DFT results

Q: What does r2SCAN meta-GGA give for BaGdSi4N7 [P63mc]?
A: The site-averaged Gd spin moment (incl. induced contributions) is 7 Bohr magnetons.